[r2SCAN+rVV10 shifted to the HSE06 gap] monoclinic Ca3OTe2 (space group No. 15): refractive index extrapolated to infinite wavelength = 2.29, electronic dielectric constant = 5.25, RI at 589 nm = 2.43, long-wavelength birefringence = 0.052, birefringence at a wavelength of 589 nm = 0.068, Abbe number Vd = 13
[r²SCAN] rhombohedral LaMgAg4Al2 (space group No. 166): Vzz(La) = -1.40 ×10²¹ V/m², asymmetry parameter η of the La EFG tensor = 0.00, La quadrupolar coupling magnitude = 6.98 MHz, highest nuclear quadrupole resonance frequency of lanthanum = 1.50 MHz, Vzz(Mg) = 0.26 ×10²¹ V/m², asymmetry parameter η of the Mg EFG tensor = 0.00
[r2SCAN+rVV10] monoclinic Na2CeSn3Se6 (space group No. 12): ΔHf = -1.04 eV/atom
[r²SCAN] hexagonal ScPtSn (space group No. 189): mean imaginary dielectric constant ε₂ due to interband transitions at wavelengths of 800 to 2500 nm = 16